DFT results

| crystal | symmetry | system | lab value | method | remark | result |
|---|---|---|---|---|---|---|
| HfZrO4 | P21/m, #11 | (010)-oriented surface, t_film = 3.6 Å | - | DFT (PBE) | doubtful: it includes the strain energy of another functional's geometry | surface formation energy 0.90 J/m^2 |
| paraelectric LiTaO3 | - | - | - | RPBE | doubtful | electron effective mass m* 0.64 m₀ |
| LaB6 | Pm-3m, #221 | (110)-oriented surface, t_film = 5.8 Å | - | DFT (LDA) | - | calculated energy band gap 0.00 eV |
| HfVO4 | Pc, #7 | (010)-oriented surface, t_film = 9.9 Å | - | DFT (PBE) | - | conduction band minimum below the vacuum level 4.53 eV |
| rutile TiO2 | - | (110)-oriented surface, t_film = 9.7 Å | TiO2 (rutile, P42/mnm): mean surface energy = 2.2 J/m² (surface enthalpy) | PBEsol+U | doubtful: it includes the strain energy of another functional's geometry | surface formation energy 1.09 J/m^2 |
| MnCo2Ni | Pmm2, #25 | (110)-oriented surface, t_film = 6.1 Å | - | r2SCAN+rVV10 | - | calculated energy band gap 0.00 eV |
| HfCoNiSi2 | I-4m2, #119 | (100)-oriented surface, t_film = 7.4 Å | - | DFT (PBEsol) | doubtful: the cells may be in different spin or electronic states, so their differences needn't come from the stated change | D(E) averaged from about 0.2 eV below to about 0.2 eV above EF 0.764 states/eV per atom |
| WMo2S6 | Cm, #8 | freestanding sheet, 4 layers thick | - | HSE06@PBE | - | calculated lowest direct band-gap energy E_dir 1.443 eV |
| KSb2 | C2/m, #12 | - | - | PBEsol+D3 | - | calculated energy of the lowest unoccupied state relative to the highest occupied state 0.121 eV |
| HfTaTe4 | - | sheet | - | DFT (PBE) | - | lattice parameter a 3.819 Å; lattice parameter b 6.630 Å; geometric thickness (center to center of the outermost atoms) 3.632 Å |
| S | P3221, #154 | I on a lattice site (I_S), on 1 of 27 sublattice sites | undoped S (Fddd): band gap = 2.6 eV (300 K) | DFT (r2SCAN) | doubtful | calculated largest gap near EF 0.760 eV |
| B2 IrAl | Pm-3m | (110) surface, 6.3 Å film | - | DFT (PBE) | - | D(E) averaged from about 0.2 eV below to about 0.2 eV above EF 0.509 states/eV per atom |
| Fe2CoCu | Pmmm | (110) surface, 6.2 Å film | - | DFT (PBEsol) | - | magnetic moment 1.79 Bohr magnetons per atom |
| Pt3CoSi4 | Cmc21, #36 | - | - | PET-OMat-S (machine-learned potential) | - | G_VRH 75.57 GPa; E_VRH 198.6 GPa; maximum phonon frequency at Γ (simulation cell) 434.6 1/cm |
| YSc2N3 | P-3m1, #164 | (10-10)-oriented surface, t_film = 5.6 Å | - | DFT (LDA) | - | WF 4.03 eV |
| SnO2 | P-3m1, #164 | freestanding sheet, 3 layers thick | SnO2 (P42/mnm): electron affinity = 4.8 eV | PBE+rVV10L | - | conduction band minimum below the vacuum level 6.22 eV |
| CoPtSi4 | R-3m, #166 | - | - | DFT (PBE) | - | volume per atom 14.5 A^3/atom |
| LaScAl2O6 | Imm2 | - | - | PET-OMat-S (machine-learned potential) | - | volume per atom 10.5 A^3/atom |
| MoAlSi | P3212, #153 | - | - | DFT (PBEsol) | - | D(E) averaged from about 0.4 eV below to about 0.4 eV above EF 0.448 states/eV per atom |
| In2AlP3 | Cc, #9 | (010)-oriented surface, t_film = 7.0 Å | - | DFT (PBEsol) | - | surface formation energy 0.67 J/m^2 |
| MgMn2Te3 | P-3m1, #164 | Bi-for-Mn substitution (Bi_Mn) (next to 1 Mg, 1 Mn and 6 Te), on 1 of 12 sublattice sites | - | DFT (PBE) | - | lattice parameter a 4.196 Å; lattice constant c 20.12 Å; ⟨d⟩ from the doped site to its 8 NNs 3.194 Å; change in average atomic volume 2.316 % |
| NiPt3Si4 | I4mm, #107 | - | - | DFT (PBE) | - | lattice parameter a 4.789 Å; lattice constant c 9.848 Å |
| Al5InGa2Se8 | - | sheet | - | AM05 | doubtful | valence band maximum below the vacuum level 5.69 eV |
| PbSi4C5 | R3m, #160 | neutral native Pb interstitial (Pb_i), 30 atoms per supercell, pure elements as reference | - | DFT (PBE) | - | energy of formation 9.23 eV |